First-principles data

With r2SCAN+rVV10, we obtain for non-crystalline Si₆₉N₁₁H₂₀ (mass density 2.355 g cm⁻³) (remark: a learned potential made the glass; this method failed its lab check; its conductivities tend to be low) an Allen–Feldman thermal conductivity κAF at T = 100 K of 0.390 W/mK, an Allen–Feldman thermal conductivity κAF at T = 150 K of 0.518 W/mK, an Allen–Feldman thermal conductivity κAF at T = 200 K of 0.596 W/mK, an Allen–Feldman thermal conductivity κAF at T = 250 K of 0.644 W/mK, an Allen–Feldman thermal conductivity κAF at T = 400 K of 0.711 W/mK and an Allen–Feldman thermal conductivity κAF at T = 500 K of 0.730 W/mK.

With r2SCAN+rVV10, we obtain for amorphous As42Te39Se19 (remark: a learned potential made the glass; this method failed its lab check; its conductivities tend to be low) an Allen–Feldman thermal conductivity κAF at T = 600 K of 0.135 W/mK.

With r2SCAN+rVV10, we obtain for non-crystalline Si₅P₁₅Te₅₀S₃₀ (remark: a learned potential made the glass; the alloy has partly unmixed; this method failed its lab check; its conductivities tend to be low) an Allen–Feldman thermal conductivity κAF at T = 100 K of 0.128 W/mK, an Allen–Feldman thermal conductivity κAF at T = 150 K of 0.135 W/mK, an Allen–Feldman thermal conductivity κAF at T = 200 K of 0.139 W/mK, an Allen–Feldman thermal conductivity κAF at T = 250 K of 0.140 W/mK, an Allen–Feldman thermal conductivity κAF at T = 400 K of 0.142 W/mK and an Allen–Feldman thermal conductivity κAF at T = 500 K of 0.143 W/mK.

With r2SCAN+rVV10, we obtain for non-crystalline Ge₁₆Sb₁₃Se₇₁ (remark: a learned potential made the glass; this method failed its lab check; its conductivities tend to be low) an Allen–Feldman thermal conductivity κAF at T = 100 K of 0.130 W/mK, an Allen–Feldman thermal conductivity κAF at T = 150 K of 0.137 W/mK, an Allen–Feldman thermal conductivity κAF at T = 200 K of 0.140 W/mK, an Allen–Feldman thermal conductivity κAF at T = 250 K of 0.142 W/mK, an Allen–Feldman thermal conductivity κAF at T = 400 K of 0.143 W/mK and an Allen–Feldman thermal conductivity κAF at T = 500 K of 0.144 W/mK.

With r2SCAN+rVV10, we obtain for non-crystalline 57SnO₂·29SiO₂·14WO₃ (remark: a learned potential made the glass; this method failed its lab check; its conductivities tend to be low) an Allen–Feldman thermal conductivity κAF at T = 100 K of 0.330 W/mK, an Allen–Feldman thermal conductivity κAF at T = 150 K of 0.425 W/mK, an Allen–Feldman thermal conductivity κAF at T = 200 K of 0.487 W/mK, an Allen–Feldman thermal conductivity κAF at T = 250 K of 0.530 W/mK, an Allen–Feldman thermal conductivity κAF at T = 400 K of 0.604 W/mK and an Allen–Feldman thermal conductivity κAF at T = 500 K of 0.628 W/mK.

Calculations on non-crystalline Si₀.₇₅Y₀.₂₅O₀.₉₃₈N₀.₆₂₅ with r2SCAN+rVV10 (remark: a learned potential made the glass; this method failed its lab check; its conductivities tend to be low) yield an Allen–Feldman thermal conductivity κAF at T = 600 K of 1.04 W/mK.

With r2SCAN+rVV10, we obtain for amorphous Sb34Ge31Te35 (remark: a learned potential made the glass; this method failed its lab check; its conductivities tend to be low) an Allen–Feldman thermal conductivity κAF at T = 100 K of 0.152 W/mK, an Allen–Feldman thermal conductivity κAF at T = 150 K of 0.158 W/mK, an Allen–Feldman thermal conductivity κAF at T = 200 K of 0.161 W/mK, an Allen–Feldman thermal conductivity κAF at T = 250 K of 0.162 W/mK, an Allen–Feldman thermal conductivity κAF at T = 400 K of 0.163 W/mK and an Allen–Feldman thermal conductivity κAF at T = 500 K of 0.164 W/mK.

Calculations on amorphous Si20In12Te68 with r2SCAN+rVV10 (remark: a learned potential made the glass; this method failed its lab check; its conductivities tend to be low) yield an Allen–Feldman thermal conductivity κAF at T = 600 K of 0.116 W/mK.

Calculations on amorphous Ge6Te59Se35 with r2SCAN+rVV10 (remark: a learned potential made the glass; this method failed its lab check; its conductivities tend to be low) yield an Allen–Feldman thermal conductivity κAF at T = 100 K of 0.128 W/mK, an Allen–Feldman thermal conductivity κAF at T = 150 K of 0.132 W/mK, an Allen–Feldman thermal conductivity κAF at T = 200 K of 0.133 W/mK, an Allen–Feldman thermal conductivity κAF at T = 250 K of 0.134 W/mK, an Allen–Feldman thermal conductivity κAF at T = 400 K of 0.135 W/mK and an Allen–Feldman thermal conductivity κAF at T = 500 K of 0.135 W/mK.

Calculations on non-crystalline 83.7SnO₂·16.3Ga₂O₃ with r2SCAN+rVV10 (remark: a learned potential made the glass; this method failed its lab check; its conductivities tend to be low) yield an Allen–Feldman thermal conductivity κAF at T = 600 K of 0.964 W/mK.

With r2SCAN+rVV10, we obtain for amorphous Hf51Ti35Zr14 oxide (remark: a learned potential made the glass; this method failed its lab check; its conductivities tend to be low) an Allen–Feldman thermal conductivity κAF at T = 100 K of 0.409 W/mK, an Allen–Feldman thermal conductivity κAF at T = 150 K of 0.587 W/mK, an Allen–Feldman thermal conductivity κAF at T = 200 K of 0.724 W/mK, an Allen–Feldman thermal conductivity κAF at T = 250 K of 0.825 W/mK, an Allen–Feldman thermal conductivity κAF at T = 400 K of 0.991 W/mK and an Allen–Feldman thermal conductivity κAF at T = 500 K of 1.04 W/mK.

With r2SCAN+rVV10, we obtain for non-crystalline La₀.₆Zr₀.₄O₁.₄₅₇N₀.₁₆₂ (remark: a learned potential made the glass; this method failed its lab check; its conductivities tend to be low) an Allen–Feldman thermal conductivity κAF at T = 100 K of 0.421 W/mK, an Allen–Feldman thermal conductivity κAF at T = 150 K of 0.567 W/mK, an Allen–Feldman thermal conductivity κAF at T = 200 K of 0.666 W/mK, an Allen–Feldman thermal conductivity κAF at T = 250 K of 0.732 W/mK, an Allen–Feldman thermal conductivity κAF at T = 400 K of 0.828 W/mK and an Allen–Feldman thermal conductivity κAF at T = 500 K of 0.856 W/mK.

Calculations on non-crystalline Si₂₀C₈₀ (at.%, mass density 2.629 g cm⁻³) with r2SCAN+rVV10 (remark: a learned potential made the glass; this method failed its lab check; its conductivities tend to be low) yield an Allen–Feldman thermal conductivity κAF at T = 600 K of 1.74 W/mK.

Calculations on non-crystalline Si₇₈O₁₀H₁₂ (mass density 2.380 g cm⁻³) with r2SCAN+rVV10 (remark: a learned potential made the glass; this method failed its lab check; its conductivities tend to be low) yield an Allen–Feldman thermal conductivity κAF at T = 600 K of 0.697 W/mK.

Calculations on non-crystalline Si₃₃C₆₁H₆ (mass density 2.788 g cm⁻³) with r2SCAN+rVV10 (remark: a learned potential made the glass; this method failed its lab check; its conductivities tend to be low) yield an Allen–Feldman thermal conductivity κAF at T = 100 K of 0.498 W/mK, an Allen–Feldman thermal conductivity κAF at T = 150 K of 0.804 W/mK, an Allen–Feldman thermal conductivity κAF at T = 200 K of 1.03 W/mK, an Allen–Feldman thermal conductivity κAF at T = 250 K of 1.18 W/mK, an Allen–Feldman thermal conductivity κAF at T = 400 K of 1.42 W/mK and an Allen–Feldman thermal conductivity κAF at T = 500 K of 1.49 W/mK.

With r2SCAN+rVV10, we obtain for non-crystalline 72HfO₂·22Al₂O₃·6.1ZrO₂ (remark: a learned potential made the glass; this method failed its lab check; its conductivities tend to be low) an Allen–Feldman thermal conductivity κAF at T = 600 K of 1.05 W/mK.